Compound, Space group, Case, Method, Remark, Volume [A^3/atom]
BaTiSn2O6, P4mm, -, DFT-r2SCAN, doubtful: it relaxed to a cell whose proportions differ from the given one's by over 8%, 14
RuCu3Al6, P3m1, -, mBEEF, -, 15
Hf2RuPdP2, Ama2, -, DFT-HSE06, -, 17
MgPb4SSe4, I4/m, at 3 GPa, BEEF-vdW, -, 27